r2SCAN+rVV10 gives a free-standing (011) film of 8 cation layers cut from polar orthorhombic (Pca21) Hf0.5Zr0.5O2 (polar axis c, Hf and Zr in alternate planes, with 1 H2O taken up on each face and 1 × (H⁺ taken off on the positive face and H⁺ added on the negative face) per 37 Å² cell) (remark: not checked against measurements) an average bond distance in metal layer 7 counting from the positively polarised surface of 2.142 Å and an average bond distance in metal layer 8 counting from the positively polarised surface of 2.092 Å.